DFT results

With rVV10, we obtain for Ag1 Au3 Cr2 Ni2 (Fmmm) a net spin moment of 1.0 Bohr magnetons per atom.

Calculations on Se1 Sn3 Te2 (P3̄m1) (P-3m1 order with 17% unlike pairs) with HSE yield a calculated bandgap of 0.0 eV.

With GGA-PBEsol, we obtain for Ba2 Br1 Ga1 O3 (P4/nmm) (remark: doubtful: the cell is unstable against strain in DFT) a bulk modulus of 44 GPa.

With MACE-MPA-0+D3(BJ) (machine-learned potential), we obtain for Hg2 O4 S1 (P2/c) (+2.4% biaxial strain in the (001) plane, other dimensions held) an E_strain of 5.710 meV atom⁻¹ and a direction-averaged in-plane stress σ_ip (positive for tension) of 2.099 GPa.